Computed values

Within r²SCAN+rVV10 with HSE06 band edges, the Nb (110)/AlN (10-10) contact (remark: this method failed a lab check: a barrier's change between two metals on one substrate) is found to have an n-type Schottky barrier of 2.54 eV and a p-type Schottky barrier of 3.11 eV. Cu (100)/CuGaSe2 (103), lattice match 2 was studied in r²SCAN+rVV10 (remark: this method failed a lab check: work of separation), where its work of separation per unit area equals 1.69 J m⁻². the interface of Ga0.875Al0.125N with In0.125Al0.3125Ga0.5625N (substrate: GaN(0001)) was studied in HSE06 + spin-orbit coupling, where its conduction-band offset (second layer minus the first layer) equals -0.141 eV, its calculated band gap of the first layer equals 3.47 eV and its calculated band gap of the second layer equals 3.24 eV. Within r²SCAN+rVV10, CoSi (100)/Sr3Ti2O7 (001) is found to have a minimum atom–atom distance between film and substrate of 1.68 angstrom and an interface dipole of 2.67 eV. Fm-3m Pd(100) on I4/mmm La2O2Te(101) was studied in r²SCAN+rVV10, where its minimum atom–atom distance between film and substrate equals 2.36 angstrom and its interface dipole equals 3.40 eV. Within r²SCAN+rVV10, I4/mmm NbGa3(101) on I4/mmm Ca4As2O(001) (remark: this method failed a lab check: work of separation) is found to have a work of separation per unit area of 1.33 J m⁻². hexagonal GaN (11-20)/In2S3 (001) was studied in r²SCAN+rVV10, where its work of separation per unit area equals 1.46 J m⁻², its minimum atom–atom distance between film and substrate equals 2.17 angstrom and its interface dipole equals 0.313 eV. triclinic Cs2 Ge1 O2 Se1 (P-1) was studied in r²SCAN+rVV10, where its compression modulus equals 21 GPa. Within r²SCAN, cubic Eu3 In1 O1 (Pm-3m) is found to have a shear modulus of 30 GPa and an E-modulus of 75 GPa. the Hf (0001)/SnS2 (0001) contact was studied in r²SCAN+rVV10 with HSE06 band edges (remark: this method failed a lab check: a barrier's change between two metals on one substrate), where its n-type Schottky barrier equals 1.15 eV and its p-type Schottky barrier equals 1.13 eV. Within r²SCAN+rVV10 with HSE06 band edges, P6/mmm NbAu2(11-20) on I-42m Cu2CdGeSe4(001) (remark: this method failed a lab check: a barrier's change between two metals on one substrate) is found to have an n-type Schottky barrier of 0.409 eV and a p-type Schottky barrier of 0.419 eV. OsAs2 (010)/Cu2O (111) was studied in r²SCAN+rVV10, where its work of separation per unit area equals 1.68 J m⁻², its minimum atom–atom distance between film and substrate equals 2.28 angstrom and its interface dipole equals 0.237 eV. P-6m2 NbN(10-11) on R-3m Bi2Te2Se(0001) was studied in r²SCAN+rVV10, where its minimum atom–atom distance between film and substrate equals 2.78 angstrom and its interface dipole equals -0.135 eV. Within r²SCAN with HSE06 band edges, an Al3Pd gate electrode on a-HfO2 (remark: a learned potential made the glass; doubtful) is found to have a p-type Schottky barrier of 4.40 eV. 1L-PdSe2/Pt (111) was studied in r²SCAN+rVV10 with HSE06 band edges (remark: the sheet didn't stay whole; this method failed a lab check: a barrier's change between two contacts, against spectra), where its n-type Schottky barrier equals 1.03 eV and its p-type Schottky barrier equals 1.22 eV. PrNbO4 (22-1)/Ge (111) was studied in r²SCAN+rVV10, where its work of separation per unit area equals 1.25 J m⁻², its minimum atom–atom distance between film and substrate equals 1.87 angstrom and its interface dipole equals -1.43 eV.